## monoclinic O5TaV (#11)
DFT (r2SCAN) results
electron effective mass: 2.86 m_0

## LiB (P63/mmc)
DFT (r2SCAN) results
volume: 10.8 Å^3/atom